{"formula": "MgHg₃Zn₂S₆", "sg": "P3m1", "xc": "PW91", "computed direct gap E_g,dir [eV]": 0.309}
{"formula": "YTeI", "case": "sheet", "xc": "DFT-r2SCAN", "remark": "doubtful", "E_vac − E_CBM [eV]": 4.1}
{"formula": "Ti₆InPb", "sg": "P6̄m2", "xc": "PET-OMAD-S (machine-learned potential)", "minimum optical phonon frequency ω_min at the Γ point (imaginary modes negative) [cm-1]": 40.00}
{"formula": "Mn2OS", "sg": "P21/m", "case": "-2.4% biaxial strain in the (100) plane, other dimensions held", "xc": "SevenNet-l3i5 (machine-learned potential)", "remark": "doubtful: it relaxed to a cell whose proportions differ from the given one's by over 8%", "energy difference ΔE with respect to the unstrained lattice [meV per atom]": 11.47, "avg. in-plane stress (+ = tension) [GPa]": -4.796}
{"formula": "In3GaSe4", "sg": "P3m1", "case": "+2.4% uniaxial strain along [1-100]", "xc": "HSE06@PBE", "computed band gap E_g [eV]": 0.7}
{"formula": "ordered In₀.₅Ga₀.₅As₀.₂₅Sb₀.₇₅", "sg": "R3m", "xc": "DFT-PBE", "a-axis length [Å]": 4.466, "unit cell dimension c [Å]": 43.81, "density [g/cm^3]": 5.326, "avg. NN distance r_NN [Å]": 2.693}
{"formula": "spinel cadmium aluminate", "sg": "Fd3̄m", "xc": "DFT-PBE", "density [g/cm^3]": 5.025, "avg. NN distance r_NN [Å]": 1.986, "a-axis length [Å]": 8.477, "⟨d_NN⟩ (Al site, 6-fold coordination) [Å]": 1.961}
{"formula": "HfMoCAs", "sg": "P3m1", "xc": "PET-OMAD-S (machine-learned potential)", "V/N [Å³ per atom]": 14}